revPBE gives the manganese cadmium oxide Mn$_{4}$CdO$_{8}$ in C2/m a formation energy from the elements of -1.63 eV atom⁻¹. PET-MAD-S 1.6 (machine-learned potential) gives InBiNF in P3m1 (remark: doubtful: it includes the strain energy of another functional's geometry) a formation energy from the elements of -0.79 eV atom⁻¹. DFT-r2SCAN predicts that PbBeSSe in Pmm2 has a formation energy from the elements of -0.55 eV atom⁻¹. DFT-PBE gives Hf2MnCo in I4mm (remark: doubtful: it includes the strain energy of another functional's geometry) a formation energy from the elements of -0.28 eV atom⁻¹. rSCAN gives intermetallic PtAu in Fd-3m (remark: doubtful: it includes the strain energy of another functional's geometry) a formation energy from the elements of 0.04 eV atom⁻¹. optB86b-vdW gives the lead tin sulfide PbSn$_{4}$S$_{5}$ in I4/mmm a formation energy from the elements of -0.61 eV atom⁻¹. PET-OMat-S (machine-learned potential) gives In3B5N8 in Pmm2 (remark: doubtful: it includes the strain energy of another functional's geometry) a formation energy from the elements of -0.16 eV atom⁻¹. TPSS gives the lead hydride PbH$_{4}$ in Cmcm (remark: doubtful: it includes the strain energy of another functional's geometry) a formation energy from the elements of 0.20 eV atom⁻¹.